DFT results

## MgTa2Mn (space group P4/nmm)
r²SCAN results
ρ_calc: 10.62 g cm⁻³
signed distance to the hull of all other phases (positive above): 51 meV per atom
cohesive energy of the solid: 5.23 eV/atom
density of states at the Fermi energy: 0.49 per eV per atom

## GeMoSe5 (space group No. 1), no spin
r²SCAN+rVV10 results
ρ_calc: 5.02 g cm⁻³
cohesive energy of the solid: 3.80 eV/atom

## YBi2SbO7 (space group No. 38), no spin
r²SCAN results
ρ_calc: 7.92 g cm⁻³
cohesive energy of the solid: 4.82 eV/atom

## NbRuIn2Sn3 (space group No. 132)
r²SCAN results
ρ_calc: 8.47 g cm⁻³
signed distance to the hull of all other phases (positive above): 274 meV per atom
cohesive energy of the solid: 3.80 eV/atom
density of states at the Fermi energy: 0.60 per eV per atom

## MgTa2O4 (space group No. 58)
r²SCAN results
ρ_calc: 9.63 g cm⁻³
signed distance to the hull of all other phases (positive above): 48 meV per atom
cohesive energy of the solid: 6.86 eV/atom

## Li5BO4 (space group No. 61)
r²SCAN results
ρ_calc: 2.34 g cm⁻³
signed distance to the hull of all other phases (positive above): 44 meV per atom
cohesive energy of the solid: 4.79 eV/atom

## antiperovskite FeCo3N
r²SCAN results
ρ_calc: 7.98 g cm⁻³
signed distance to the hull of all other phases (positive above): 84 meV per atom
cohesive energy of the solid: 4.73 eV/atom
density of states at the Fermi energy: 0.65 per eV per atom

## AuGaSiO5 (space group No. 62)
r²SCAN results
ρ_calc: 5.67 g cm⁻³
signed distance to the hull of all other phases (positive above): 115 meV per atom
cohesive energy of the solid: 4.86 eV/atom

## FeCoGe2 (space group No. 191)
r²SCAN results
ρ_calc: 7.70 g cm⁻³
signed distance to the hull of all other phases (positive above): 86 meV per atom
cohesive energy of the solid: 4.32 eV/atom
density of states at the Fermi energy: 0.45 per eV per atom

## K2Co(SeO3)2 (space group No. 12)
r²SCAN+U results
ρ_calc: 3.47 g cm⁻³
signed distance to the hull of all other phases (positive above): 116 meV per atom

## Sc5C2 (space group No. 11)
r²SCAN results
ρ_calc: 3.15 g cm⁻³
signed distance to the hull of all other phases (positive above): 17 meV per atom
cohesive energy of the solid: 5.53 eV/atom
density of states at the Fermi energy: 0.62 per eV per atom

## Ti5Si4 (space group P41212)
r²SCAN results
ρ_calc: 4.30 g cm⁻³
signed distance to the hull of all other phases (positive above): -21 meV per atom
cohesive energy of the solid: 5.50 eV/atom
density of states at the Fermi energy: 0.60 per eV per atom
measured: density = 4.25 g/cm³ (tetragonal)